Calculated properties

## BaPdAl2O5 (Pmmn)
DFT-r2SCAN results
net magnetic moment: 0.0 μB per atom

## Mn3FeGe3 (P2)
DFT-r2SCAN results
formation energy: -0.1 eV per atom

## Sn (P42/ncm)
DFT-r2SCAN results
density: 5.43 g/cm³
cohesive energy: 3.22 eV/atom
experimental value: Sn (I41/amd): cohesive energy = 3.14 eV per atom (0 K); Sn (white, tetragonal, I41/amd): density = 7.31 g/cm³ (298 K)

## PtVO2 (Pm)
r2SCAN+U results
density: 9.63 g/cm³
energy above competing phases: 96 meV/atom
states at Fermi level: 0.41 per eV per atom

## Y7Ge (P21/c)
DFT-r2SCAN results
remark: the magnetic order is undecided
largest atomic moment: 0.41 μB
magnetisation: 0.18 T
size of the spin polarisation at Fermi level: 0.00 %
lead of parallel spins over the best other order: 3 meV per magnetic atom

## MgNi15Ge4 (P4/mmm)
DFT-r2SCAN results
remark: the magnetic order is undecided
largest atomic moment: 0.51 μB
magnetisation: 0.13 T
size of the spin polarisation at Fermi level: 62 %
lead of parallel spins over the best other order: 1 meV per magnetic atom

## Cs3SI (Cmcm)
DFT-HSE06 results
calculated band gap: 2.3 eV

## Ag2TiSnO6 (P-1)
r2SCAN+rVV10 results
formation energy: -1.6 eV per atom